Crystal & Symmetry & Method & Formation energy from the elements [eV/atom] \\
\hline
InN4NbW & P4_122, tetragonal & r2SCAN meta-GGA & -0.52 \\